Simulation summary

compound; symmetry; theory; result
TiKF3; #12; r2SCAN+U; "maximum spin polarization of the current over all directions 0.0 %; maximum altermagnetic spin splitting 0.00 eV; mean altermagnetic spin-splitting energy ⟨ΔE⟩ 0.000 eV; energy by which the lowest altermagnetic ordering is favored over its best non-AM competitor -3.3 meV per magnetic atom"
RbFe2S3; Cmcm; DFT-r2SCAN; "maximum spin polarization of the current over all directions 0.0 %; maximum altermagnetic spin splitting 0.00 eV; mean altermagnetic spin-splitting energy ⟨ΔE⟩ 0.000 eV; energy by which the lowest altermagnetic ordering is favored over its best non-AM competitor -2.4 meV per magnetic atom"
LiNiCrF6; P42nm; r2SCAN+U; "maximum spin polarization of the current over all directions 0.0 %; maximum altermagnetic spin splitting 0.00 eV; mean altermagnetic spin-splitting energy ⟨ΔE⟩ 0.000 eV; energy by which the lowest altermagnetic ordering is favored over its best non-AM competitor -0.6 meV per magnetic atom"
Nb2MnTeS3; #7; r2SCAN+rVV10; "maximum spin polarization of the current over all directions 0.0 %; maximum altermagnetic spin splitting 0.00 eV; mean altermagnetic spin-splitting energy ⟨ΔE⟩ 0.000 eV; energy by which the lowest altermagnetic ordering is favored over its best non-AM competitor -2.7 meV per magnetic atom"
CoMoO(PO4); Pnnm; r2SCAN+U; "maximum spin polarization of the current over all directions 0.0 %; maximum altermagnetic spin splitting 0.00 eV; mean altermagnetic spin-splitting energy ⟨ΔE⟩ 0.000 eV; energy by which the lowest altermagnetic ordering is favored over its best non-AM competitor -162.6 meV per magnetic atom"
ZrFeSi; Pnma; DFT-r2SCAN; "maximum spin polarization of the current over all directions 0.0 %; maximum altermagnetic spin splitting 0.00 eV; mean altermagnetic spin-splitting energy ⟨ΔE⟩ 0.000 eV; energy by which the lowest altermagnetic ordering is favored over its best non-AM competitor -26.3 meV per magnetic atom"
vanadium sesquioxide; #73; r2SCAN+U; "maximum spin polarization of the current over all directions 0.0 %; maximum altermagnetic spin splitting 0.00 eV; mean altermagnetic spin-splitting energy ⟨ΔE⟩ 0.000 eV"
CrScN2; #12; r2SCAN+rVV10; "maximum spin polarization of the current over all directions 0.0 %; maximum altermagnetic spin splitting 0.00 eV; mean altermagnetic spin-splitting energy ⟨ΔE⟩ 0.000 eV"
CdI2-type titanium dichloride; -; r2SCAN+U+rVV10; "maximum spin polarization of the current over all directions 0.0 %; maximum altermagnetic spin splitting 0.00 eV; mean altermagnetic spin-splitting energy ⟨ΔE⟩ 0.000 eV"
MnLi2OS; #74; DFT-r2SCAN; "maximum spin polarization of the current over all directions 0.0 %; maximum altermagnetic spin splitting 0.00 eV; mean altermagnetic spin-splitting energy ⟨ΔE⟩ 0.000 eV; energy by which the lowest altermagnetic ordering is favored over its best non-AM competitor -73.2 meV per magnetic atom"
Na2PrMn2As3; I4/mmm; DFT-r2SCAN; "maximum spin polarization of the current over all directions 0.0 %; maximum altermagnetic spin splitting 0.00 eV; mean altermagnetic spin-splitting energy ⟨ΔE⟩ 0.000 eV"
CoLiF4; #14; r2SCAN+U; "maximum spin polarization of the current over all directions 0.0 %; maximum altermagnetic spin splitting 0.00 eV; mean altermagnetic spin-splitting energy ⟨ΔE⟩ 0.000 eV; energy by which the lowest altermagnetic ordering is favored over its best non-AM competitor -0.6 meV per magnetic atom"
TiOF; P21/c; r2SCAN+U; "maximum spin polarization of the current over all directions 0.0 %; maximum altermagnetic spin splitting 0.00 eV; mean altermagnetic spin-splitting energy ⟨ΔE⟩ 0.000 eV; energy by which the lowest altermagnetic ordering is favored over its best non-AM competitor -19.3 meV per magnetic atom"
CoRuO4; I41md; r2SCAN+U; "maximum spin polarization of the current over all directions 0.0 %; maximum altermagnetic spin splitting 0.00 eV; mean altermagnetic spin-splitting energy ⟨ΔE⟩ 0.000 eV; energy by which the lowest altermagnetic ordering is favored over its best non-AM competitor -374.7 meV per magnetic atom"
molybdenum pentoxide; #15; r2SCAN+U; "maximum spin polarization of the current over all directions 0.0 %; maximum altermagnetic spin splitting 0.00 eV; mean altermagnetic spin-splitting energy ⟨ΔE⟩ 0.000 eV; energy by which the lowest altermagnetic ordering is favored over its best non-AM competitor -210.1 meV per magnetic atom"
MoBa2O4; #139; r2SCAN+U; "maximum spin polarization of the current over all directions 0.0 %; maximum altermagnetic spin splitting 0.00 eV; mean altermagnetic spin-splitting energy ⟨ΔE⟩ 0.000 eV; energy by which the lowest altermagnetic ordering is favored over its best non-AM competitor -1.3 meV per magnetic atom"
CrYbTeO6; #18; r2SCAN+U; "maximum spin polarization of the current over all directions 0.0 %; maximum altermagnetic spin splitting 0.00 eV; mean altermagnetic spin-splitting energy ⟨ΔE⟩ 0.000 eV; energy by which the lowest altermagnetic ordering is favored over its best non-AM competitor 0.0 meV per magnetic atom"
vanadium(III) fluoride; #62; r2SCAN+U; "maximum spin polarization of the current over all directions 0.0 %; maximum altermagnetic spin splitting 0.00 eV; mean altermagnetic spin-splitting energy ⟨ΔE⟩ 0.000 eV; energy by which the lowest altermagnetic ordering is favored over its best non-AM competitor -9.8 meV per magnetic atom"
TiNi5O2F10; #113; r2SCAN+U; "maximum spin polarization of the current over all directions 0.0 %; maximum altermagnetic spin splitting 0.00 eV; mean altermagnetic spin-splitting energy ⟨ΔE⟩ 0.000 eV; energy by which the lowest altermagnetic ordering is favored over its best non-AM competitor -4.8 meV per magnetic atom"
FeNiIO6; #102; r2SCAN+U; "maximum spin polarization of the current over all directions 0.0 %; maximum altermagnetic spin splitting 0.00 eV; mean altermagnetic spin-splitting energy ⟨ΔE⟩ 0.000 eV; energy by which the lowest altermagnetic ordering is favored over its best non-AM competitor -10.0 meV per magnetic atom"
VTiLi2O4; #74; r2SCAN+U; "maximum spin polarization of the current over all directions 0.0 %; maximum altermagnetic spin splitting 0.00 eV; mean altermagnetic spin-splitting energy ⟨ΔE⟩ 0.000 eV; energy by which the lowest altermagnetic ordering is favored over its best non-AM competitor -14.2 meV per magnetic atom"
TcRb2F6; #164; DFT-r2SCAN; "maximum spin polarization of the current over all directions 0.0 %; maximum altermagnetic spin splitting 0.00 eV; mean altermagnetic spin-splitting energy ⟨ΔE⟩ 0.000 eV"
brucite-type nickel hydroxide; -; r2SCAN+U+rVV10; "maximum spin polarization of the current over all directions 0.0 %; maximum altermagnetic spin splitting 0.00 eV; mean altermagnetic spin-splitting energy ⟨ΔE⟩ 0.000 eV"
SrMgMn2Ge2; P4/nmm; DFT-r2SCAN; "maximum spin polarization of the current over all directions 26 %; maximum altermagnetic spin splitting 0.48 eV; mean altermagnetic spin-splitting energy ⟨ΔE⟩ 0.090 eV; energy by which the lowest altermagnetic ordering is favored over its best non-AM competitor 0.4 meV per magnetic atom"
OsKO3; #227; r2SCAN+rVV10; "maximum spin polarization of the current over all directions 0.0 %; maximum altermagnetic spin splitting 0.00 eV; mean altermagnetic spin-splitting energy ⟨ΔE⟩ 0.000 eV; energy by which the lowest altermagnetic ordering is favored over its best non-AM competitor -19.2 meV per magnetic atom"
FeTaO4; P-421m; r2SCAN+U; "maximum spin polarization of the current over all directions 0.0 %; maximum altermagnetic spin splitting 0.00 eV; mean altermagnetic spin-splitting energy ⟨ΔE⟩ 0.000 eV; energy by which the lowest altermagnetic ordering is favored over its best non-AM competitor -2.0 meV per magnetic atom"
Nb2I7; #5; r2SCAN+rVV10; "maximum spin polarization of the current over all directions 0.0 %; maximum altermagnetic spin splitting 0.00 eV; mean altermagnetic spin-splitting energy ⟨ΔE⟩ 0.000 eV; energy by which the lowest altermagnetic ordering is favored over its best non-AM competitor -6.7 meV per magnetic atom"
FeVO4; C2221; r2SCAN+U; "maximum spin polarization of the current over all directions 0.0 %; maximum altermagnetic spin splitting 0.00 eV; mean altermagnetic spin-splitting energy ⟨ΔE⟩ 0.000 eV; energy by which the lowest altermagnetic ordering is favored over its best non-AM competitor -2.3 meV per magnetic atom"
tungsten dioxide; #136; r2SCAN+U; "maximum spin polarization of the current over all directions 0.0 %; maximum altermagnetic spin splitting 0.00 eV; mean altermagnetic spin-splitting energy ⟨ΔE⟩ 0.000 eV; energy by which the lowest altermagnetic ordering is favored over its best non-AM competitor -164.0 meV per magnetic atom"
VCsBr3; #194; r2SCAN+U+rVV10; "maximum spin polarization of the current over all directions 0.0 %; maximum altermagnetic spin splitting 0.00 eV; mean altermagnetic spin-splitting energy ⟨ΔE⟩ 0.000 eV; energy by which the lowest altermagnetic ordering is favored over its best non-AM competitor -0.6 meV per magnetic atom"
TiCrSiO5; #5; r2SCAN+U; "maximum spin polarization of the current over all directions 0.0 %; maximum altermagnetic spin splitting 0.00 eV; mean altermagnetic spin-splitting energy ⟨ΔE⟩ 0.000 eV"
TlMn2SbTe; #129; DFT-r2SCAN; "maximum spin polarization of the current over all directions 0.0 %; maximum altermagnetic spin splitting 0.00 eV; mean altermagnetic spin-splitting energy ⟨ΔE⟩ 0.000 eV"